Simulation summary

When the (100) surface plane of strontium silver germanide (SrAgGe3) (space group I4mm) (4.5-Å-thick slab) is calculated with PET-OMat-S (machine-learned potential), the surface energy is 0.5 J m-2.
We ran DFT (PBEsol) on the (110) surface plane of intermetallic MgZr3Ti2 (space group P4/mmm) (8.5-Å-thick slab) and found that its D(E) averaged from about 0.2 eV below to about 0.2 eV above EF is 1.446 states/eV per atom.
We ran r2SCAN meta-GGA on the (10-10) surface plane of intermetallic CoNi2Cu2 (space group P-3m1) (8.6-Å-thick slab) and found that its surface energy is 2.3 J m-2.
We ran mTASK on the (110) surface plane of MgSO4 (space group I41/amd) (9.3-Å-thick slab) and found that its ionization potential (IP) is 8.3 eV.
We ran HSE06 hybrid DFT on the (110) surface plane of intermetallic CaLaPdAu (space group F-43m) (10.2-Å-thick slab) and found that its work function φ is 2.7 eV.
We ran AM05 on the neutral hafnium vacancy (V_Hf) in cubic Laves phase HfCr2 (hafnium-rich, 24 atoms/cell) (remark: doubtful: it includes the strain energy of another functional's geometry) and found that its ΔEf is 5.9 eV.
When manganese iron carbide (Mn3FeC4) (space group Pmm2) is calculated with r2SCAN meta-GGA, the calculated E_gap is 0.0 eV.
When cesium platinum nickel selenide (Cs2Pt2NiSe4) (space group Fmmm) is calculated with PET-OMat-S (machine-learned potential), the lowest optical phonon frequency at Γ (imaginary shown as negative) is 41.82 cm⁻¹.
When the (010) surface plane of In2MnTeO8 (space group Cmmm) (10.4-Å-thick slab) is calculated with r2SCAN meta-GGA, the surface energy is 0.6 J m-2.
We ran EAM (force field) on the (100) surface plane of intermetallic Pd4Au4Ag (space group I4/mmm) (8.4-Å-thick slab) and found that its surface energy is 1.5 J m-2.
We ran MACE-MPA-0 (machine-learned potential) on a calcium dopant on a lanthanum site (Ca_La) (14-fold site) in intermetallic La5AgPb3 (space group P63/mcm) (sublattice concentration 1/20) and found that its substitution energy is 0.0 eV.
We ran HSE12 on a phosphorus dopant on a nitrogen site (P_N) in magnesium titanium indium nitride (MgTi4InN2) (space group P-6m2) (sublattice concentration 1/8) (remark: doubtful: the cell isn't fully relaxed) and found that its D(E) averaged from about 0.4 eV below to about 0.4 eV above EF is 0.333 states/eV per atom.
When CaCu2SiS4 (space group I-42m) is calculated with r2SCAN meta-GGA, the a-axis length is 5.894 angstrom and the cell length c is 9.006 angstrom.
When a copper dopant on a mercury site (Cu_Hg) (next to 2 Se and 2 Te) in ordered Mg0.25Hg0.75Se0.5Te0.5 (space group Pmm2) (sublattice concentration 1/12) is calculated with HSE06 hybrid DFT (remark: doubtful: it includes the strain energy of another functional's geometry), the substitution energy is 0.7 eV.
When the (010) surface of K2Ti2O5 (space group C2/m) (7.5 Å film) is calculated with DFT (PBEsol), the ionization potential (IP) is 5.5 eV.
When intermetallic LaYAuZn (space group P4mm) is calculated with r2SCAN meta-GGA, the a-axis length is 3.660 angstrom, the cell length c is 7.347 angstrom, the density is 8.268 g/cc, the mean nearest-neighbour distance is 3.108 angstrom and the shortest interatomic distance is 3.044 angstrom.
In experiments on undoped NiWO4 (wolframite, P2/c), the band gap is 2.97 eV. We ran r²SCAN+rVV10 on As substituting for W in NiWO4 (space group P2/c) (25% As) (remark: not the ground state) and found that its calculated maximum gap around the Fermi energy is 1.243 eV and its calculated energy of the lowest unoccupied state relative to the highest occupied state is 0.000 eV.
We ran DFT-LDA on the (010) surface plane of calcium cadmium antimonide (Ca2CdSb2) (space group Cmc21) (8.6-Å-thick slab) (remark: doubtful: it includes the strain energy of another functional's geometry) and found that its surface energy is 0.7 J m-2.
When a neutral tellurium antisite on the tin site (Te_Sn) (6-fold site) in strontium tin telluride (SrSn2Te3) (space group Pmc21) (calculated in a cell of 24 atoms) is calculated with r2SCAN meta-GGA, the mean outward displacement of first-shell atoms from the defect site is 0.073 angstrom and the max. displacement of host atoms is 0.255 angstrom.
When the (10-11) surface plane of intermetallic Pt6Zn8Al (space group R-3) (11.7-Å-thick slab) is calculated with optPBE-vdW (remark: doubtful: it includes the strain energy of another functional's geometry), the surface energy is 1.2 J m-2.
When Ca substituting for La in La4Rh (space group I41/amd) (1 in 24) is calculated with r2SCAN meta-GGA, the substitution energy is 0.2 eV.
We ran DFT (PBEsol) on a (100) surface slab of intermetallic Sc2Pt5Zn (around 8 Å in thickness, indices relative to the ordered structure's axes, outermost Pt exchanged for Pd) and found that its D(E) averaged from about 0.2 eV below to about 0.2 eV above EF is 0.400 states/eV per atom.
When TaNb4Se4 (space group I4/m) is calculated with PBEsol+DMFT, the largest lasting magnetic moment of any d shell in the paramagnetic regime is 0.107 μB, the largest unscreened (instantaneous) d-shell local moment is 1.699 μB and the ratio of the quasiparticle effective mass to the band mass is 1.104.
We ran r²SCAN+SOC on intermetallic Ba15YAu4Ga4 (space group I4mm) and found that its D(E) averaged from about 0.4 eV below to about 0.4 eV above EF is 0.892 states/eV per atom.
We ran SCAN+rVV10 on a chromium dopant on a tin site (Cr_Sn) in strontium tin oxide (Sr2SnO4) (space group P42/ncm) (sublattice concentration 1/4) and found that its total spin magnetic moment of the cell is 2.004 μB and its largest on-site spin moment is 1.931 μB.
We ran DFT (PBEsol) on the (001) surface of TaNi4P2 (space group P42/mnm) (7.0 Å film) and found that its work function φ is 4.9 eV.
We ran TASK on a (100) surface slab of Al2BP3 (slab thickness of about 7 Å, surface indexed in the ordered cell) and found that its ionization potential (IP) is 5.8 eV.
We ran DFT (PBEsol) on a platinum dopant on a gold site (Pt_Au) (site 2 of 3) in intermetallic Pd6Au5Zn (space group Immm) (10% Pt doping) and found that its a-axis length is 3.990 angstrom, its cell parameter along the b axis is 7.720 angstrom, its cell length c is 11.95 angstrom, its average distance from the impurity site to the 12 nearest atoms is 2.792 angstrom and its per-atom volume change ΔV/V0 is -0.695 %.
In the lab, undoped Ga2O3 (α, corundum, R-3c) shows a band gap of 5.1 eV. We ran DFT-LDA on Re substituting for Ga in α-Ga2O3 (space group R-3c) (1 in 16) (remark: doubtful) and found that its calculated maximum gap around the Fermi energy is 2.712 eV.
We ran AM05+U on Ag substituting for Ti in TiO2-II (space group Pbcn) (25% Ag) (remark: doubtful: the moment doesn't fit the electron count, so bands are partly filled on this k-mesh) and found that its total spin magnetic moment of the cell is 0.761 μB and its largest on-site spin moment is 0.232 μB.
When vanadium ruthenium molybdenum oxide (VRuMo2O10) (space group P4) is calculated with r2SCAN meta-GGA, the a-axis length is 6.780 angstrom and the cell length c is 3.776 angstrom.
When a ruthenium dopant on a gallium site (Ru_Ga) in chalcopyrite CuGaSe2 (sublattice concentration 1/8) is calculated with r2SCAN meta-GGA, the substitution energy is 2.4 eV.